Relaxed structures from a DFT study of these cases:
- a C vacancy with 2 N in place of 2 Si beside it near the interface of SiO2 on the polar faces of 4H-SiC
- a C vacancy near the interface of SiO2 on the polar faces of 4H-SiC

They can include metastable forms and reference structures, such as a clean host or a free molecule. Learned potentials proposed many of the starting structures, and made any amorphous part.

A periodic cell (C90H8N2O63Si118, charge -3, net moment 1 μB), relaxed in r2SCAN:
281
Lattice="11.0972 0 0 -0.4268 11.089 0 -0.8096 0.6209 25.9901" pbc="T T T"
C 4.066 4.667 0.492
C 4.95 1.663 0.644
C 3.179 7.666 0.627
C 7.976 1.083 0.743
C 0.986 5.333 0.734
C 6.17 6.897 0.698
C 8.289 9.067 0.7
C 10.864 0.146 0.76
C 1.905 2.417 0.756
C 10.024 3.093 0.775
C 7.042 3.93 0.775
C 9.197 6.107 0.812
C 0.199 8.329 0.809
C 5.315 9.852 0.789
C 2.329 10.602 0.766
Si 3.644 2.93 1.239
Si 2.773 5.889 1.184
Si 5.741 5.165 1.301
Si 4.89 8.121 1.349
Si 7.046 10.357 1.292
Si 1.467 0.705 1.397
Si 6.604 2.215 1.359
Si 0.619 3.602 1.392
Si 8.749 4.356 1.384
Si -0.21 6.624 1.443
Si 7.864 7.362 1.358
Si 1.909 8.859 1.359
Si 9.996 9.539 1.388
Si 4.048 11.081 1.375
Si 9.659 1.403 1.502
C 2.769 5.878 3.13
C 6.606 2.187 3.233
C 3.631 2.931 3.165
C 5.74 5.152 3.195
C 7.889 7.355 3.236
C 4.888 8.117 3.229
C 1.926 8.842 3.246
C 7.047 10.342 3.2
C 4.051 11.076 3.249
C 1.49 0.697 3.271
C 9.616 1.421 3.332
C 0.634 3.643 3.26
C 8.754 4.392 3.253
C -0.205 6.613 3.289
C 10.015 9.56 3.268
Si 5.323 3.423 3.839
Si 2.352 4.161 3.831
Si 4.462 6.384 3.83
Si 6.601 8.608 3.847
Si 6.189 0.463 3.874
Si 3.201 1.21 3.881
Si 0.229 1.926 3.916
Si 8.315 2.662 3.889
Si 10.469 4.88 3.89
Si 7.454 5.628 3.856
Si 1.515 7.106 3.865
Si 9.597 7.839 3.895
Si 3.625 9.355 3.901
Si 0.639 10.061 3.899
Si 8.732 10.79 3.909
C 5.327 3.42 5.729
C 2.365 4.158 5.736
C 7.462 5.629 5.741
C 4.47 6.387 5.736
C 6.185 0.454 5.762
C 3.206 1.207 5.785
C 0.23 1.92 5.795
C 8.323 2.666 5.755
C 10.47 4.883 5.76
C 1.513 7.115 5.762
C 9.599 7.837 5.777
C 6.604 8.596 5.75
C 3.63 9.36 5.807
C 0.636 10.058 5.793
C 8.733 10.783 5.791
Si 1.51 0.692 6.435
Si 9.602 1.429 6.385
Si 6.602 2.182 6.372
Si 3.642 2.928 6.418
Si 0.664 3.656 6.383
Si 8.756 4.392 6.363
Si 5.747 5.145 6.36
Si 2.779 5.877 6.392
Si -0.198 6.609 6.383
Si 7.878 7.357 6.378
Si 4.901 8.11 6.41
Si 1.929 8.841 6.43
Si 10.02 9.561 6.417
Si 7.016 10.313 6.423
Si 4.068 11.098 6.471
C 9.608 1.42 8.246
C 6.61 2.182 8.212
C 8.775 4.397 8.224
C 5.748 5.151 8.231
C 1.515 0.682 8.333
C 3.647 2.933 8.294
C 0.668 3.652 8.257
C 2.774 5.88 8.284
C -0.194 6.614 8.259
C 7.874 7.363 8.254
C 4.901 8.112 8.315
C 1.932 8.848 8.327
C 10.014 9.562 8.297
C 7.002 10.316 8.319
C 4.08 11.134 8.397
Si 7.037 3.885 8.785
Si 9.175 6.135 8.84
Si 7.883 0.981 8.893
Si 1.945 2.426 8.929
Si 10.063 3.131 8.853
Si 4.054 4.642 8.913
Si 1.072 5.365 8.916
Si 6.176 6.849 8.912
Si 3.199 7.588 8.945
Si 0.209 8.335 8.921
Si 8.284 9.087 8.924
Si -0.647 11.292 8.923
Si 5.278 9.854 9.011
Si 2.414 10.571 9.007
Si 4.984 1.809 9.228
C 6.995 3.643 10.634
C 10.072 3.104 10.713
C 9.136 6.099 10.691
C 7.764 1.118 10.797
C 1.909 2.398 10.824
C 4.057 4.596 10.813
C 1.061 5.335 10.822
C 6.171 6.769 10.806
C 3.186 7.535 10.845
C 0.169 8.3 10.805
C 8.212 9.11 10.814
C -0.664 11.275 10.809
N 6.623 2.161 10.921
C 2.498 10.479 10.942
C 5.124 9.835 10.969
Si 8.702 4.288 11.126
Si 3.703 2.792 11.343
Si 1.523 0.666 11.422
Si 5.799 4.962 11.415
Si -0.268 6.542 11.399
Si 7.861 7.306 11.402
Si 9.974 9.557 11.409
Si 9.547 1.463 11.477
Si 0.625 3.606 11.458
Si 2.784 5.801 11.46
Si 4.888 8.018 11.498
Si 1.9 8.763 11.454
Si 6.901 10.419 11.478
N 3.935 10.642 11.63
C 8.721 4.27 12.855
C 4.011 10.865 13.202
C 1.474 0.637 13.263
C 5.832 5.004 13.317
C -0.29 6.499 13.291
C 7.902 7.245 13.292
C 1.865 8.732 13.32
C 10.004 9.536 13.279
C 7.02 10.264 13.348
C 3.645 2.836 13.395
C 0.59 3.598 13.413
C 2.798 5.804 13.366
C 4.923 7.995 13.423
C 9.601 1.436 13.454
Si 3.197 1.078 13.847
Si 7.651 5.397 13.823
Si 9.596 7.783 13.847
C 6.679 2.098 13.889
Si 10.195 4.755 13.856
Si 4.569 6.24 13.933
Si 1.416 7.004 13.895
Si 0.613 10.003 13.881
Si 8.72 10.769 13.941
Si 6.159 0.399 13.975
Si 0.24 1.848 13.984
Si 8.317 2.817 13.965
Si 5.39 3.308 14.044
Si 2.305 4.114 14.008
Si 6.661 8.504 13.956
Si 3.556 9.152 14.027
C 8.79 4.443 15.18
H 1.24 7.051 15.339
O 3.026 0.906 15.5
O 9.549 7.921 15.488
O 0.666 10.174 15.535
O 4.748 6.207 15.588
O 6.987 8.52 15.6
O 8.728 10.489 15.585
O 5.397 11.138 15.58
O 0.494 1.641 15.656
O 5.299 3.662 15.683
O 2.09 4.394 15.661
O 3.308 8.864 15.662
Si 8.479 8.97 16.121
Si 1.594 0.507 16.168
H 8.808 4.553 16.261
Si 5.116 4.969 16.571
H 10.363 1.648 17.023
Si 6.116 0.567 17.066
Si 2.359 5.094 17.099
O 2.321 6.714 17.119
Si 3.043 8.175 17.107
O 7.359 1.601 17.239
O 3.851 4.685 17.552
O 4.813 1.33 17.7
O 6.244 5.311 17.687
O 8.71 8.894 17.702
O 4.489 8.057 17.831
O 1.281 11.485 17.785
O 9.948 1.453 17.878
O 6.014 10.3 17.923
O 2.087 9.066 18.075
Si 8.515 2.04 18.282
O 1.441 4.486 18.3
O 8.62 3.669 18.432
O 8.901 6.389 18.655
Si 5.527 8.955 18.67
Si 8.365 7.902 18.919
Si 1.48 10.309 18.906
Si 4.559 2.123 19.086
O 6.756 7.987 19.096
O 3.012 2.555 19.267
O 5.521 3.378 19.321
Si 5.868 4.956 19.258
Si 8.667 4.963 19.408
Si 1.878 3.636 19.623
O 0.046 10.018 19.597
O 8.12 1.382 19.716
H 4.831 5.798 19.842
O 4.795 9.438 20.023
O 7.227 5.116 20.135
O 4.983 1.081 20.242
O 0.555 2.885 20.19
O 9.09 8.481 20.236
O 2.484 10.641 20.163
O 9.812 4.752 20.526
Si 4.042 10.704 20.664
O 2.406 4.61 20.843
Si 10.087 9.639 20.76
Si 8.633 1.103 21.215
Si -0.517 3.517 21.242
O 9.193 10.901 21.244
O 9.516 2.392 21.675
O 1.053 6.668 21.738
O -0.202 9.012 22.02
O 7.321 0.901 22.162
Si 1.634 5.205 22.151
O 4.498 10.652 22.22
O 0.38 4.18 22.444
Si 0.223 7.637 22.74
Si 5.603 11.519 23.054
O 9.987 6.816 23.195
O 2.519 5.451 23.483
O 5.203 1.578 23.798
O 1.188 7.935 24.008
O 8.853 4.497 24.087
O 4.172 3.729 24.228
O 9.764 2.07 24.311
O 5.056 6.044 24.284
O 3.95 8.248 24.27
O 6.684 8.282 24.276
O 2.374 10.159 24.327
O 8.709 10.423 24.32
O 6.162 10.677 24.297
O 0.006 11.286 24.332
O 2.627 1.629 24.365
Si 9.607 5.911 24.48
Si 3.68 5.192 24.607
Si 4.092 2.232 24.759
Si 5.322 7.554 24.829
Si 2.451 8.608 24.776
Si 7.325 9.707 24.845
Si 1.504 11.367 24.921
Si 9.638 11.667 24.897
Si 8.801 3.163 25.051
O 7.444 2.19 25.318
O -0.073 5.71 25.282
O 8.569 6.812 25.347
H 1.012 3.045 25.651
H 6.262 4.533 25.67
H -0.626 8.908 25.704
H 4.471 10.487 25.687

A periodic cell (C90H8N2O63Si118, charge -3, net moment 1 μB), relaxed in r2SCAN:
281
Lattice="11.0972 0 0 -0.4268 11.089 0 -0.8096 0.6209 25.9901" pbc="T T T"
C 4.048 4.64 0.506
C 3.159 7.639 0.638
C 4.93 1.636 0.652
C 0.965 5.305 0.747
C 6.149 6.867 0.713
C 8.265 9.039 0.711
C 10.84 0.118 0.77
C 7.953 1.056 0.756
C 1.882 2.391 0.768
C 10 3.065 0.786
C 7.019 3.9 0.794
C 9.173 6.075 0.829
C 0.173 8.296 0.821
C 5.296 9.822 0.796
C 2.307 10.573 0.774
Si 2.751 5.862 1.196
Si 3.623 2.903 1.251
Si 5.721 5.135 1.321
Si 7.024 10.328 1.307
Si 1.442 0.677 1.404
Si 6.582 2.186 1.376
Si 0.593 3.575 1.406
Si 8.725 4.323 1.406
Si 7.842 7.332 1.374
Si 4.87 8.091 1.361
Si 1.884 8.83 1.366
Si 9.971 9.511 1.399
Si 4.027 11.051 1.382
Si 9.635 1.376 1.519
Si -0.235 6.592 1.46
C 2.744 5.849 3.139
C 3.607 2.902 3.177
C 5.718 5.118 3.214
C 4.864 8.081 3.238
C 1.897 8.81 3.249
C 7.022 10.311 3.215
C 1.461 0.667 3.276
C 6.58 2.154 3.252
C 0.602 3.614 3.273
C 8.724 4.355 3.277
C -0.234 6.576 3.306
C 7.865 7.321 3.252
C 9.988 9.529 3.279
C 4.028 11.042 3.256
C 9.586 1.393 3.35
Si 2.32 4.133 3.833
Si 4.44 6.348 3.846
Si 6.165 0.432 3.892
Si 3.174 1.178 3.878
Si 0.2 1.896 3.928
Si 8.282 2.627 3.923
Si 5.302 3.389 3.861
Si 10.432 4.844 3.918
Si 7.429 5.593 3.88
Si 1.487 7.074 3.873
Si 9.571 7.808 3.909
Si 6.577 8.576 3.859
Si 3.598 9.316 3.898
Si 0.612 10.03 3.905
Si 8.707 10.759 3.925
C 2.326 4.134 5.729
C 6.157 0.418 5.783
C 3.176 1.175 5.773
C 0.198 1.888 5.806
C 8.281 2.625 5.8
C 5.306 3.381 5.757
C 10.423 4.841 5.798
C 7.435 5.591 5.768
C 4.449 6.344 5.756
C 1.482 7.079 5.768
C 9.574 7.804 5.788
C 6.579 8.56 5.757
C 3.598 9.314 5.794
C 0.611 10.026 5.796
C 8.708 10.748 5.805
Si 1.483 0.663 6.436
Si 9.573 1.391 6.416
Si 6.567 2.135 6.438
Si 3.597 2.905 6.388
Si 0.632 3.621 6.401
Si 8.704 4.346 6.424
Si 5.729 5.104 6.398
Si 2.751 5.846 6.397
Si -0.229 6.572 6.397
Si 7.854 7.324 6.391
Si 4.876 8.074 6.41
Si 1.899 8.805 6.428
Si 9.997 9.53 6.428
Si 6.993 10.274 6.44
Si 4.029 11.047 6.441
C 3.583 2.931 8.24
C 1.498 0.658 8.324
C 9.582 1.386 8.268
C 6.558 2.111 8.317
C 0.638 3.622 8.273
C 8.701 4.336 8.312
C 5.735 5.107 8.281
C 2.747 5.854 8.285
C -0.225 6.574 8.27
C 7.856 7.328 8.26
C 4.875 8.085 8.307
C 1.904 8.808 8.324
C 10 9.531 8.306
C 6.982 10.272 8.323
C 4.026 11.072 8.342
Si 1.926 2.402 8.946
Si 10.04 3.087 8.88
Si 4.029 4.627 8.918
Si 1.051 5.334 8.925
Si 9.144 6.095 8.858
Si 6.157 6.839 8.92
Si 3.181 7.562 8.944
Si 0.188 8.296 8.927
Si 8.275 9.049 8.937
Si -0.653 11.264 8.937
Si 7.882 0.905 9.002
Si 6.948 3.797 8.951
Si 5.263 9.833 8.994
Si 2.377 10.53 8.989
Si 4.817 1.749 9.056
C 10.098 3.056 10.736
C 9.14 6.059 10.699
C 8.044 0.792 10.783
C 2.04 2.38 10.828
C 4.082 4.624 10.806
C 1.065 5.311 10.83
C 6.168 6.863 10.808
C 3.192 7.523 10.846
C 0.187 8.263 10.812
C 8.27 9.01 10.821
C -0.548 11.237 10.814
C 6.886 3.768 10.857
C 5.146 9.844 10.944
C 2.526 10.465 10.929
Si 8.712 4.261 11.127
Si 4.072 2.798 11.337
Si 1.6 0.666 11.411
Si 9.607 1.37 11.429
Si 0.687 3.562 11.449
Si 5.772 5.129 11.439
Si -0.262 6.512 11.405
Si 7.887 7.28 11.404
Si 1.911 8.752 11.445
Si 10.011 9.537 11.396
Si 6.998 10.337 11.431
Si 2.785 5.788 11.456
Si 4.885 8.061 11.489
N 3.951 10.689 11.579
N 6.11 2.731 11.743
C 8.768 4.343 12.842
C 4.018 10.906 13.146
C 6.585 2.288 13.186
C 1.499 0.653 13.264
C 5.83 5.129 13.323
C -0.274 6.506 13.311
C 7.915 7.267 13.305
C 1.879 8.752 13.316
C 10.023 9.546 13.272
C 7.033 10.282 13.326
C 9.609 1.441 13.44
C 3.656 2.873 13.42
C 0.604 3.598 13.413
C 2.805 5.827 13.368
C 4.927 8.044 13.431
Si 6.166 0.485 13.722
Si 3.209 1.116 13.848
Si 8.346 2.858 13.812
Si 7.655 5.436 13.819
Si 9.612 7.801 13.845
Si 5.362 3.439 13.944
Si 10.223 4.759 13.861
Si 4.56 6.304 13.948
Si 1.431 7.026 13.9
Si 0.628 10.021 13.873
Si 8.736 10.783 13.914
Si 0.256 1.853 13.982
Si 2.312 4.129 13.992
Si 6.671 8.537 13.961
Si 3.564 9.194 14.007
C 8.724 4.379 15.153
H 1.264 7.085 15.348
O 5.978 0.608 15.373
O 3.06 0.888 15.501
O 9.565 7.94 15.485
O 0.677 10.177 15.531
O 5.516 3.642 15.609
O 2.087 4.404 15.645
O 4.752 6.184 15.597
O 7.011 8.566 15.608
O 8.748 10.529 15.56
O 0.521 1.647 15.656
O 3.337 8.931 15.653
Si 8.517 9.016 16.108
Si 1.616 0.505 16.162
H 8.696 4.409 16.24
Si 5.193 4.925 16.522
Si 6.168 0.781 16.959
H 10.416 1.693 17.046
Si 2.425 5.091 17.07
O 2.428 6.709 17.096
Si 3.067 8.205 17.084
O 7.439 1.746 17.24
O 3.909 4.576 17.46
O 5.981 10.399 17.64
O 4.877 1.489 17.668
O 6.288 5.313 17.654
O 8.816 8.981 17.681
O 4.515 8.135 17.8
O 1.31 11.484 17.779
O 10.009 1.523 17.91
O 2.071 9.049 18.057
Si 8.583 2.121 18.318
O 1.502 4.547 18.296
O 8.685 3.745 18.492
Si 5.586 9.089 18.518
O 8.948 6.471 18.656
Si 8.416 7.992 18.883
O 6.805 8.111 18.946
Si 1.507 10.308 18.899
Si 4.575 2.225 19.082
Si 5.89 5.045 19.235
O 3.014 2.6 19.269
O 5.519 3.482 19.382
Si 8.698 5.062 19.438
Si 1.889 3.692 19.627
O 0.09 10.043 19.634
O 8.149 1.417 19.72
H 4.844 5.927 19.744
O 4.951 9.615 19.898
O 7.238 5.239 20.12
O 2.552 10.636 20.121
O 4.992 1.173 20.228
O 0.541 2.971 20.173
O 9.077 8.566 20.233
O 9.815 4.85 20.582
Si 4.104 10.773 20.612
Si -0.992 9.685 20.784
O 2.421 4.65 20.857
Si 8.653 1.151 21.23
Si -0.516 3.585 21.254
O 9.238 10.967 21.267
O 9.514 2.459 21.673
O 1.045 6.689 21.754
O -0.225 9.018 22.047
O 7.34 0.936 22.173
Si 1.645 5.235 22.168
O 4.541 10.668 22.168
O 0.398 4.202 22.462
Si 0.197 7.639 22.762
Si 5.617 11.527 23.05
O 9.966 6.805 23.211
O 2.525 5.477 23.5
O 5.188 1.561 23.8
O 1.156 7.928 24.034
O 8.845 4.47 24.093
O 4.133 3.705 24.231
O 9.735 2.037 24.315
O 5.056 6.011 24.305
O 3.93 8.21 24.281
O 6.661 8.259 24.289
O 2.368 10.135 24.337
O 8.697 10.387 24.332
O 6.159 10.66 24.282
O -0.011 11.261 24.342
O 2.611 1.6 24.372
Si 9.588 5.888 24.492
Si 3.671 5.174 24.627
Si 4.073 2.207 24.767
Si 5.307 7.525 24.846
Si 2.435 8.583 24.792
Si 7.306 9.683 24.855
Si 1.488 11.338 24.931
Si 9.618 11.638 24.908
Si 8.779 3.136 25.062
O 7.419 2.166 25.329
O -0.093 5.689 25.294
O 8.54 6.774 25.362
H 0.99 3.024 25.663
H 6.243 4.504 25.69
H -0.657 8.87 25.716
H 4.456 10.456 25.694

A periodic cell (C90H8N2O63Si118, charge -2), relaxed in r2SCAN:
281
Lattice="11.0972 0 0 -0.4268 11.089 0 -0.8096 0.6209 25.9901" pbc="T T T"
C 4.066 4.663 0.498
C 4.947 1.66 0.647
C 3.177 7.657 0.626
C 7.972 1.073 0.739
C 0.982 5.331 0.729
C 6.164 6.895 0.699
C 8.286 9.061 0.7
C 10.863 0.144 0.762
C 1.897 2.41 0.758
C 10.025 3.083 0.782
C 7.043 3.923 0.772
C 9.196 6.103 0.809
C 0.198 8.324 0.807
C 5.314 9.848 0.787
C 2.33 10.593 0.762
Si 3.637 2.925 1.239
Si 2.764 5.884 1.179
Si 5.746 5.161 1.295
Si 4.885 8.12 1.343
Si 7.044 10.353 1.283
Si 1.473 0.692 1.391
Si 6.609 2.207 1.354
Si 0.618 3.608 1.388
Si 8.749 4.353 1.388
Si -0.212 6.619 1.439
Si 7.863 7.355 1.355
Si 1.91 8.853 1.358
Si 9.995 9.533 1.386
Si 4.046 11.074 1.376
Si 9.646 1.396 1.5
C 2.765 5.879 3.127
C 6.61 2.185 3.232
C 3.634 2.93 3.16
C 5.74 5.149 3.189
C 7.889 7.356 3.232
C 4.889 8.112 3.225
C 1.925 8.843 3.244
C 7.047 10.346 3.196
C 4.049 11.072 3.249
C 1.488 0.699 3.266
C 9.621 1.418 3.328
C 0.636 3.639 3.258
C 8.753 4.394 3.252
C -0.203 6.609 3.287
C 10.015 9.555 3.263
Si 5.323 3.424 3.846
Si 2.358 4.159 3.832
Si 4.463 6.381 3.838
Si 6.183 0.464 3.878
Si 3.204 1.212 3.882
Si 0.231 1.925 3.932
Si 8.319 2.667 3.89
Si 10.466 4.878 3.893
Si 7.454 5.63 3.856
Si 1.514 7.111 3.868
Si 9.596 7.837 3.899
Si 6.604 8.606 3.854
Si 3.625 9.352 3.903
Si 0.635 10.06 3.901
Si 8.738 10.783 3.913
C 5.329 3.424 5.727
C 2.366 4.162 5.732
C 7.463 5.632 5.737
C 4.47 6.391 5.735
C 6.603 8.601 5.748
C 6.186 0.458 5.759
C 3.207 1.212 5.781
C 0.231 1.924 5.798
C 8.325 2.668 5.75
C 10.472 4.886 5.758
C 1.514 7.119 5.76
C 9.6 7.84 5.774
C 3.63 9.365 5.805
C 0.637 10.063 5.789
C 8.733 10.787 5.788
Si 1.511 0.695 6.441
Si 9.602 1.432 6.391
Si 6.603 2.185 6.376
Si 3.644 2.932 6.422
Si 0.665 3.661 6.389
Si 8.757 4.395 6.365
Si 5.748 5.149 6.364
Si 2.78 5.88 6.396
Si -0.198 6.612 6.387
Si 7.879 7.36 6.381
Si 4.901 8.114 6.415
Si 1.929 8.845 6.433
Si 10.021 9.564 6.419
Si 7.016 10.316 6.427
Si 4.069 11.104 6.476
C 9.609 1.423 8.244
C 6.612 2.185 8.21
C 8.776 4.399 8.22
C 5.749 5.154 8.228
C 7.874 7.365 8.25
C 1.516 0.684 8.331
C 3.647 2.936 8.291
C 0.668 3.655 8.255
C 2.774 5.883 8.281
C -0.194 6.616 8.256
C 4.901 8.115 8.313
C 1.932 8.85 8.323
C 10.014 9.564 8.292
C 7.002 10.318 8.316
C 4.081 11.137 8.394
Si 7.038 3.888 8.785
Si 9.175 6.137 8.841
Si 7.884 0.983 8.896
Si 1.947 2.429 8.932
Si 10.063 3.134 8.855
Si 4.054 4.644 8.915
Si 1.072 5.368 8.92
Si 6.176 6.851 8.915
Si 3.199 7.591 8.948
Si 0.209 8.337 8.923
Si 8.284 9.089 8.926
Si -0.647 11.294 8.925
Si 5.277 9.857 9.014
Si 2.416 10.574 9.009
Si 4.989 1.813 9.243
C 6.992 3.644 10.631
C 10.071 3.106 10.711
C 9.135 6.1 10.688
C 7.762 1.119 10.795
C 1.909 2.4 10.821
C 4.056 4.599 10.811
C 1.06 5.338 10.82
C 6.17 6.771 10.803
C 3.185 7.537 10.843
C 0.168 8.303 10.802
C 8.211 9.113 10.811
C -0.665 11.277 10.807
N 6.619 2.161 10.913
C 2.499 10.481 10.94
C 5.122 9.838 10.968
Si 8.701 4.29 11.127
Si 3.699 2.798 11.347
Si 1.521 0.668 11.424
Si 5.798 4.964 11.417
Si -0.269 6.544 11.401
Si 7.86 7.308 11.404
Si 9.973 9.559 11.41
Si 9.545 1.466 11.48
Si 0.624 3.608 11.461
Si 2.783 5.803 11.463
Si 4.887 8.02 11.502
Si 1.899 8.765 11.457
Si 6.9 10.421 11.481
N 3.934 10.646 11.627
C 8.72 4.272 12.854
C 4.01 10.866 13.2
C 1.474 0.639 13.261
C 5.831 5.006 13.314
C -0.291 6.501 13.29
C 7.901 7.247 13.291
C 1.865 8.734 13.319
C 10.004 9.537 13.277
C 7.02 10.266 13.347
C 3.646 2.836 13.388
C 0.589 3.6 13.411
C 2.798 5.806 13.364
C 4.923 7.997 13.421
C 9.601 1.437 13.451
Si 3.197 1.079 13.847
Si 7.651 5.398 13.824
Si 9.595 7.786 13.848
C 6.679 2.099 13.878
Si 10.194 4.757 13.856
Si 4.569 6.241 13.935
Si 1.416 7.006 13.896
Si 0.613 10.005 13.881
Si 8.719 10.771 13.942
Si 6.158 0.401 13.975
Si 0.24 1.85 13.984
Si 8.316 2.818 13.964
Si 5.391 3.309 14.041
Si 2.304 4.116 14.008
Si 6.661 8.506 13.957
Si 3.555 9.153 14.029
C 8.789 4.443 15.179
H 1.24 7.052 15.341
O 3.026 0.91 15.498
O 9.549 7.923 15.486
O 0.667 10.177 15.533
O 4.751 6.206 15.586
O 6.988 8.522 15.599
O 8.728 10.491 15.583
O 5.396 11.144 15.578
O 0.494 1.644 15.653
O 5.299 3.661 15.678
O 2.091 4.393 15.659
O 3.308 8.864 15.661
Si 8.48 8.973 16.123
Si 1.594 0.509 16.169
H 8.807 4.551 16.26
Si 5.119 4.967 16.57
H 10.366 1.657 17.029
Si 6.117 0.568 17.067
Si 2.361 5.093 17.099
O 2.324 6.713 17.116
Si 3.043 8.174 17.108
O 7.359 1.603 17.237
O 3.853 4.681 17.549
O 4.815 1.328 17.704
O 6.247 5.309 17.685
O 8.713 8.897 17.703
O 4.488 8.06 17.833
O 1.282 11.487 17.785
O 9.949 1.454 17.881
O 6.017 10.3 17.919
O 2.084 9.065 18.073
Si 8.515 2.043 18.28
O 1.444 4.485 18.301
O 8.623 3.671 18.432
O 8.906 6.391 18.654
Si 5.531 8.955 18.669
Si 8.367 7.902 18.918
Si 1.481 10.309 18.904
Si 4.563 2.125 19.088
O 6.758 7.985 19.094
O 3.014 2.554 19.273
O 5.523 3.38 19.324
Si 5.87 4.958 19.256
Si 8.668 4.966 19.406
Si 1.88 3.634 19.622
O 0.05 10.021 19.602
O 8.118 1.386 19.716
H 4.831 5.801 19.839
O 4.807 9.441 20.027
O 7.229 5.119 20.135
O 4.987 1.084 20.249
O 0.557 2.885 20.194
O 9.09 8.482 20.237
O 2.488 10.639 20.161
O 9.811 4.754 20.528
Si 4.045 10.705 20.659
O 2.406 4.608 20.848
Si 10.085 9.642 20.757
Si 8.635 1.106 21.211
Si -0.519 3.518 21.239
O 9.193 10.903 21.25
O 9.516 2.394 21.682
O 1.055 6.671 21.741
O -0.209 9.015 22.027
Si 1.63 5.204 22.147
O 7.326 0.902 22.169
O 4.494 10.654 22.223
O 0.374 4.184 22.448
Si 0.217 7.638 22.733
Si 5.605 11.515 23.046
O 9.983 6.811 23.194
O 2.514 5.452 23.488
O 5.214 1.573 23.811
O 1.175 7.931 24.015
O 8.837 4.495 24.103
O 4.166 3.725 24.239
O 9.774 2.07 24.316
O 5.059 6.034 24.295
O 3.946 8.234 24.269
O 6.685 8.273 24.284
O 2.378 10.149 24.333
O 8.713 10.416 24.333
O 6.161 10.671 24.296
O 0.007 11.279 24.333
O 2.631 1.622 24.372
Si 9.604 5.907 24.474
Si 3.676 5.191 24.6
Si 4.096 2.225 24.755
Si 5.321 7.549 24.825
Si 2.447 8.595 24.767
Si 7.322 9.703 24.84
Si 1.505 11.358 24.914
Si 9.639 11.664 24.892
Si 8.806 3.155 25.051
O 7.453 2.172 25.324
O -0.078 5.698 25.284
O 8.57 6.808 25.349
H 1.004 3.037 25.654
H 6.261 4.527 25.668
H -0.626 8.904 25.701
H 4.471 10.482 25.685
